Computed values

PBE+rVV10L gives Ni3CdN [Pm-3m] a density of states N(E) averaged over approximately E<sub>F</sub> ± 0.2 eV of 0.685 states/eV per atom. DFT (LDA) predicts that RuVN [P4/nmm] has a density of states N(E) averaged over approximately E<sub>F</sub> ± 0.2 eV of 0.747 states/eV per atom. DFT (PBEsol) gives δ-TiH2 [Fm-3m] a density of states N(E) averaged over approximately E<sub>F</sub> ± 0.2 eV of 0.564 states/eV per atom and an average band velocity magnitude at E<sub>F</sub> of 1.942 10⁵ m/s. WC predicts that hexagonal ReB<sub>2</sub> [P6<sub>3</sub>/mmc] (-1% uniaxial strain along [0001]) has a density of states N(E) averaged over approximately E<sub>F</sub> ± 0.2 eV of 0.204 states/eV per atom. rVV10 gives VWN<sub>2</sub> [P-6m2] a density of states N(E) averaged over approximately E<sub>F</sub> ± 0.2 eV of 0.527 states/eV per atom and an average band velocity magnitude at E<sub>F</sub> of 4.104 10⁵ m/s. DFT (PBEsol) predicts that VF2 [Fm-3m] has a density of states N(E) averaged over approximately E<sub>F</sub> ± 0.2 eV of 0.654 states/eV per atom, an average band velocity magnitude at E<sub>F</sub> of 1.920 10⁵ m/s, a spin polarisation of the electronic states near the Fermi level of 100 % and a largest local magnetic moment (spin contribution) of 2.371 μ_B. DFT (r2SCAN) predicts that AlB2-type NbB<sub>2</sub> [P6/mmm] (at 6 GPa) has a density of states N(E) averaged over approximately E<sub>F</sub> ± 0.2 eV of 0.326 states/eV per atom, an average band velocity magnitude at E<sub>F</sub> of 8.621 10⁵ m/s, a polarization-averaged intraband plasma energy of 8.756 eV, an unscreened plasma energy in the basal plane of 8.599 eV, a Drude ħω_p (c-axis component) of 9.062 eV and a bulk resistivity × MFP, directional mean of 5.986 10⁻¹⁶ Ω m². DFT (r2SCAN) predicts that AlB2-type ScB2 [P6/mmm] has a density of states N(E) averaged over approximately E<sub>F</sub> ± 0.2 eV of 0.281 states/eV per atom, an average band velocity magnitude at E<sub>F</sub> of 6.309 10⁵ m/s, a polarization-averaged intraband plasma energy of 5.589 eV, an unscreened plasma energy in the basal plane of 5.712 eV, a Drude ħω_p (c-axis component) of 5.337 eV and a bulk resistivity × MFP, directional mean of 10.53 10⁻¹⁶ Ω m². DFT (r2SCAN) gives InAg [P-6m2] a density of states N(E) averaged over approximately E<sub>F</sub> ± 0.2 eV of 0.261 states/eV per atom, an average band velocity magnitude at E<sub>F</sub> of 12.17 10⁵ m/s, a polarization-averaged intraband plasma energy of 7.572 eV, an unscreened plasma energy in the basal plane of 7.645 eV, a Drude ħω_p (c-axis component) of 7.424 eV and a bulk resistivity × MFP, directional mean of 11.50 10⁻¹⁶ Ω m². DFT (r2SCAN) gives perovskite AlTi<sub>3</sub>C a density of states N(E) averaged over approximately E<sub>F</sub> ± 0.2 eV of 0.570 states/eV per atom. DFT (r2SCAN) predicts that In<sub>2</sub>NAs [P-4m2] has a density of states N(E) averaged over approximately E<sub>F</sub> ± 0.2 eV of 0.098 states/eV per atom. DFT (PBE) predicts that TiAl3-type Pd<sub>3</sub>In has a density of states N(E) averaged over approximately E<sub>F</sub> ± 0.2 eV of 0.427 states/eV per atom and an average band velocity magnitude at E<sub>F</sub> of 6.177 10⁵ m/s. DFT (PBE) predicts that Ti<sub>2</sub>ZrWN<sub>2</sub> [Amm2] (on the lattice of HfZrTi2N2) has a density of states N(E) averaged over approximately E<sub>F</sub> ± 0.2 eV of 0.604 states/eV per atom. DFT (r2SCAN) gives TiWN [Pmn2<sub>1</sub>] a density of states N(E) averaged over approximately E<sub>F</sub> ± 0.2 eV of 0.481 states/eV per atom, a G<sub>Hill</sub> of 149.2 GPa, a Young's modulus E in the Hill approximation of 381.2 GPa, a polarization-averaged intraband plasma energy of 4.736 eV, a bulk resistivity × MFP, directional mean of 10.80 10⁻¹⁶ Ω m² and an isotropic Poisson ratio (VRH) of 0.278. DFT (PBE) gives C15 CaNi2 [Fd-3m] a density of states N(E) averaged over approximately E<sub>F</sub> ± 0.2 eV of 0.923 states/eV per atom. DFT (PBEsol) predicts that Ga<sub>2</sub>RuNb [I-4m2] (on the lattice of NbRuAl2) has a density of states N(E) averaged over approximately E<sub>F</sub> ± 0.2 eV of 0.559 states/eV per atom and an average band velocity magnitude at E<sub>F</sub> of 3.627 10⁵ m/s.